Cs2Tl2ZnF6 (C2/m) / r2SCAN shifted to the HSE06 gap / refractive index n at 589 nm for polarisation normal to (100) 1.65 / refractive index at 589 nm for light polarized along b 1.66 / index of refraction for c-polarized light (589 nm) 1.67
C2H6AlF4N5 (Fdd2) / r2SCAN+rVV10 shifted to the HSE06 gap / na(589 nm) 1.60 / refractive index at 589 nm for light polarized along b 1.66 / index of refraction for c-polarized light (589 nm) 1.47
Ba2AuAs (R3m) / r2SCAN+rVV10 shifted to the HSE06 gap / real part of the refractive index at 589 nm with the electric field perpendicular to c 3.18 / index of refraction for c-polarized light (589 nm) 4.80
Cs2CuCl3 (C2/c) / r2SCAN+rVV10 shifted to the HSE06 gap / RI at 589 nm (vibration direction 16° from a) 1.68 / refractive index at 41° from [001] at a wavelength of 589 nm 1.73 / refractive index at 589 nm for light polarized along b 1.73
BaSr2MgSi2O8 (P-3m1) / r2SCAN shifted to the HSE06 gap / real part of the refractive index at 589 nm with the electric field perpendicular to c 1.75 / index of refraction for c-polarized light (589 nm) 1.79
LiTl2TiBr6 (C2/m) / r2SCAN+U+rVV10 shifted to the HSE06 gap / refractive index at 589 nm for light polarized along b 2.18 / RI at 589 nm (vibration direction 66° from a) 2.18 / refractive index at 22° from [001] at a wavelength of 589 nm 2.20
CdMnTeO6 (P-31c) / r2SCAN+U shifted to the HSE06 gap / real part of the refractive index at 589 nm with the electric field perpendicular to c 2.26 / index of refraction for c-polarized light (589 nm) 2.07
C13H14MnNO3 (C2) / r2SCAN+rVV10 shifted to the HSE06 gap / refractive index at 589 nm for light polarized along b 1.77 / RI at 589 nm (vibration direction 8° from a) 1.77 / index of refraction at 589 nm almost perpendicular to the ab-plane 1.86
BaEuCu2Se2F2 (P4mm) / r2SCAN shifted to the HSE06 gap / real part of the refractive index at 589 nm with the electric field perpendicular to c 2.50 / index of refraction for c-polarized light (589 nm) 2.32
C6H9N7O3 (P-1) / r2SCAN+rVV10 shifted to the HSE06 gap / index of refraction at 589 nm along a principal axis tilted 48° from b 1.50 / refractive index at 38° from [001] at a wavelength of 589 nm 1.82 / RI at 589 nm (vibration direction 47° from a) 2.10
Ga2Se2S (Imm2) / r2SCAN+rVV10 shifted to the HSE06 gap / na(589 nm) 2.69 / refractive index at 589 nm for light polarized along b 2.70 / index of refraction for c-polarized light (589 nm) 2.70
RbLaCuO3 (C2/m) / r2SCAN shifted to the HSE06 gap / refractive index at 4° from [001] at a wavelength of 589 nm 1.86 / refractive index n for 589 nm light polarised nearly normal to the b–c plane 2.03 / refractive index at 589 nm for light polarized along b 2.76
H5BNCl (Cmc21) / r2SCAN+rVV10 shifted to the HSE06 gap / na(589 nm) 1.61 / refractive index at 589 nm for light polarized along b 1.60 / index of refraction for c-polarized light (589 nm) 1.65
ordered PbTe0.25Se0.75 (Cmmm) / r2SCAN+rVV10 shifted to the HSE06 gap / na(589 nm) 6.02 / refractive index at 589 nm for light polarized along b 6.03 / index of refraction for c-polarized light (589 nm) 6.07
C19H12BrN (P-1) / r2SCAN+rVV10 shifted to the HSE06 gap / RI at 589 nm (vibration direction 23° from a) 1.71 / refractive index at 34° from [001] at a wavelength of 589 nm 2.15 / index of refraction at 589 nm along a principal axis tilted 53° from b 2.36
Cu3ScS3 (R-3) / r2SCAN shifted to the HSE06 gap / real part of the refractive index at 589 nm with the electric field perpendicular to c 3.41 / index of refraction for c-polarized light (589 nm) 3.82
BaFe2Si2O7 (P21/c) / r2SCAN+U shifted to the HSE06 gap / RI at 589 nm (vibration direction 40° from a) 1.77 / refractive index at 589 nm for light polarized along b 1.79 / refractive index at 11° from [001] at a wavelength of 589 nm 1.79 [experiment: refractive index = 1.74 (andremeyerite, single crystal, at 589 nm, middle principal value, natural crystal, minor Mn and Mg)]
InTiSn2Cl8 (P-1) / r2SCAN+U+rVV10 shifted to the HSE06 gap / RI at 589 nm (vibration direction 26° from a) 2.10 / index of refraction at 589 nm along a principal axis tilted 11° from b 2.12 / refractive index at 15° from [001] at a wavelength of 589 nm 2.27
SrCa2F7 (Cm) / r2SCAN shifted to the HSE06 gap / refractive index at 24° from [001] at a wavelength of 589 nm 1.49 / refractive index at 589 nm for light polarized along b 1.50 / RI at 589 nm (vibration direction 27° from a) 2.14
BiVSbO6 (C2/c) / r2SCAN+U shifted to the HSE06 gap / refractive index at 40° from [001] at a wavelength of 589 nm 2.28 / refractive index at 589 nm for light polarized along b 2.38 / RI at 589 nm (vibration direction 41° from a) 2.41
TlNiCo3O8 (C2/m) / r2SCAN+U shifted to the HSE06 gap / RI at 589 nm (vibration direction 5° from a) 3.03 / index of refraction at 589 nm almost perpendicular to the ab-plane 3.04 / refractive index at 589 nm for light polarized along b 3.52
Co(OH)2 (C2/m) / r2SCAN+U+rVV10 shifted to the HSE06 gap / RI at 589 nm (vibration direction 23° from a) 1.75 / refractive index at 589 nm for light polarized along b 1.77 / refractive index at 46° from [001] at a wavelength of 589 nm 1.77
BiSe2 (C2/m) / r2SCAN shifted to the HSE06 gap + SOC / RI at 589 nm (vibration direction 14° from a) 4.07 / index of refraction at 589 nm along a principal axis tilted 24° from b 4.62 / refractive index at 37° from [001] at a wavelength of 589 nm 4.63
Fr3PtO4 (I4/mmm) / r2SCAN shifted to the HSE06 gap / real part of the refractive index at 589 nm with the electric field perpendicular to c 2.84 / index of refraction for c-polarized light (589 nm) 2.16
RbLiRuCl6 (P312) / r2SCAN+rVV10 shifted to the HSE06 gap / real part of the refractive index at 589 nm with the electric field perpendicular to c 1.43 / index of refraction for c-polarized light (589 nm) 1.91
RbK3Ru2O8 (P-3m1) / r2SCAN shifted to the HSE06 gap / real part of the refractive index at 589 nm with the electric field perpendicular to c 1.89 / index of refraction for c-polarized light (589 nm) 1.92
PbPuV2O8 (C2/m) / r2SCAN shifted to the HSE06 gap / refractive index at 589 nm for light polarized along b 2.06 / na(589 nm) 2.09 / index of refraction for c-polarized light (589 nm) 2.17
MnGeTeO6 (P-31c) / r2SCAN+U shifted to the HSE06 gap / real part of the refractive index at 589 nm with the electric field perpendicular to c 1.97 / index of refraction for c-polarized light (589 nm) 1.90
MgHg2CdSe4 (I-42m) / r2SCAN+rVV10 shifted to the HSE06 gap / real part of the refractive index at 589 nm with the electric field perpendicular to c 2.85 / index of refraction for c-polarized light (589 nm) 2.84
CaS (P63/mmc) / r2SCAN shifted to the HSE06 gap / real part of the refractive index at 589 nm with the electric field perpendicular to c 2.17 / index of refraction for c-polarized light (589 nm) 2.20
UNp4S10 (I4/m) / r2SCAN shifted to the HSE06 gap / real part of the refractive index at 589 nm with the electric field perpendicular to c 3.68 / index of refraction for c-polarized light (589 nm) 3.85
LiScGa2Cl6 (P21/c) / r2SCAN shifted to the HSE06 gap / refractive index at 589 nm for light polarized along b 2.03 / index of refraction at 589 nm almost perpendicular to the ab-plane 2.03 / RI at 589 nm (vibration direction 5° from a) 2.05